Calculations on a Ga atom (bonded to 5 O at 1.85 to 2.31 Å) in amorphous In-Ga-Zn-O (In:Ga:Zn = 3:1:1) (pristine, quenched model 6) with HSE06 on r2SCAN geometries (remark: such values missed their lab check; a learned potential made the glass) yield a quadrupole coupling C_Q of ⁷¹Ga of -22.0 MHz.
Calculations on a Ga atom (bonded to 4 O at 1.83 to 1.92 Å) in amorphous gallium-zinc oxide (1:1 Ga:Zn) (pristine, quenched model 4) with HSE06 on r2SCAN geometries (remark: such values missed their lab check; a learned potential made the glass) yield a quadrupole coupling C_Q of ⁷¹Ga of 13.7 MHz.
Calculations on a Ga atom (bonded to 4 O; 2.15 Å from the defect) at an O vacancy with one H 2.6 Å away (charge -1; as H on metal; the missing O was bonded to 2 In and 1 Ga; the metals nearest to the vacant site are In at 1.4 Å, In at 1.9 Å, Ga at 2.2 Å, In at 3.4 Å and In at 3.4 Å) in amorphous indium-gallium oxide (2:1 In:Ga) with LAK on r2SCAN geometries (remark: such values missed their lab check; a learned potential made the glass; metals trap two of the electrons, and in HSE06 such forms are almost never as stable as charge +1) yield a quadrupole coupling C_Q of ⁷¹Ga of -8.2 MHz.
With LAK on r2SCAN geometries, we obtain for a Ga atom (bonded to 4 O; 3.58 Å from the defect) at interstitial H (charge -1; as a hydroxyl; nearest metals Ga at 2.3 Å, Ga at 2.5 Å, Ga at 2.6 Å, Zn at 2.7 Å and Ga at 2.9 Å) in amorphous gallium-zinc oxide (5:1 Ga:Zn) (remark: such values missed their lab check; a learned potential made the glass; metals trap two of the electrons; the sign means little, as η is near 1) a quadrupole coupling C_Q of ⁷¹Ga of -18.0 MHz.
Calculations on a Ga atom (bonded to 4 O; 3.00 Å from the defect) at interstitial H (charge -1; as H on metal; nearest metals Zn at 1.6 Å, In at 1.9 Å, Ga at 2.5 Å, Ga at 3.0 Å and Ga at 3.4 Å) in amorphous In-Ga-Zn-O (In:Ga:Zn = 1:1:2) with HSE06 on r2SCAN geometries (remark: such values missed their lab check; a learned potential made the glass; usually not the lowest form at this charge; includes a lasting rearrangement of the glass) yield a quadrupole coupling C_Q of ⁷¹Ga of 14.6 MHz.
With r2SCAN, we obtain for a Ga atom (bonded to 4 O; 3.84 Å from the defect) at an O vacancy holding one H (charge +1; as H on metal; the missing O was bonded to 2 In and 1 Ga; nearest metals Ga at 1.9 Å, In at 2.3 Å, In at 2.3 Å, Zn at 3.0 Å and In at 3.7 Å) in amorphous In-Ga-Zn oxide (In:Ga:Zn = 1:2:1) (remark: such values missed their lab check; a learned potential made the glass) a quadrupole coupling C_Q of ⁷¹Ga of 11.5 MHz and a field-gradient asymmetry η of 0.59.
Calculations on a Ga atom (bonded to 4 O; 3.65 Å from the defect) at an O vacancy (charge +2; the missing O was bonded to 2 Ga; nearest metals Ga at 2.7 Å, Ga at 2.7 Å, Ga at 2.9 Å, Ga at 2.9 Å and Ga at 3.4 Å) in amorphous indium-gallium oxide (1:5 In:Ga) with LAK on r2SCAN geometries (remark: such values missed their lab check; a learned potential made the glass; includes a lasting rearrangement of the glass) yield a quadrupole coupling C_Q of ⁷¹Ga of -11.8 MHz.
Calculations on a Ga atom (bonded to 5 O; 3.41 Å from the defect) at interstitial H (charge -1; as a hydroxyl; nearest metals Ga at 2.4 Å, Ga at 2.5 Å, Ga at 2.6 Å, Ga at 2.6 Å and Ga at 2.9 Å) in non-crystalline Ga2O3 with LAK on r2SCAN geometries (remark: such values missed their lab check; a learned potential made the glass; metals trap two of the electrons; includes a lasting rearrangement of the glass; the sign means little, as η is near 1) yield a quadrupole coupling C_Q of ⁷¹Ga of -15.7 MHz.
With HSE06 on r2SCAN geometries, we obtain for a Ga atom (bonded to 5 O; 2.98 Å from the defect) at interstitial H (charge +1; as a hydroxyl; nearest metals Ga at 2.4 Å, Ga at 2.5 Å, In at 2.5 Å, Ga at 2.6 Å and In at 2.8 Å) in amorphous indium-gallium oxide (1:2 In:Ga) (remark: such values missed their lab check; a learned potential made the glass) a quadrupole coupling C_Q of ⁷¹Ga of 26.1 MHz.
Calculations on a Ga atom (bonded to 4 O at 1.84 to 1.90 Å) in amorphous In-Ga-Zn-O (In:Ga:Zn = 1:4:1) (pristine, quenched model 6) with r2SCAN (remark: such values missed their lab check; a learned potential made the glass) yield a quadrupole coupling C_Q of ⁷¹Ga of -18.9 MHz and a field-gradient asymmetry η of 0.27.
Calculations on a Ga atom (bonded to 4 O; 3.02 Å from the defect) at interstitial H (charge -1; as a hydroxyl; nearest metals Ga at 2.5 Å, In at 2.7 Å, In at 2.8 Å, In at 3.0 Å and Ga at 3.0 Å) in amorphous In-Ga-Zn-O (In:Ga:Zn = 2:3:1) with r2SCAN (remark: such values missed their lab check; a learned potential made the glass; it may ionize in a larger cell; metals trap two of the electrons, and in HSE06 such forms are almost never as stable as charge +1) yield a quadrupole coupling C_Q of ⁷¹Ga of 10.5 MHz and a field-gradient asymmetry η of 0.82.
With HSE06 on r2SCAN geometries, we obtain for a Ga atom (bonded to 5 O; to 4 O without the defect; 2.98 Å from the defect) at interstitial H (charge -1; as a hydroxyl; nearest metals Ga at 2.4 Å, Ga at 2.4 Å, Ga at 2.6 Å, Ga at 2.9 Å and Ga at 3.0 Å) in amorphous Ga-Zn oxide (Ga:Zn = 2:1) (remark: such values missed their lab check; a learned potential made the glass; metals trap two of the electrons; includes a lasting rearrangement of the glass) a quadrupole coupling C_Q of ⁷¹Ga of -20.7 MHz.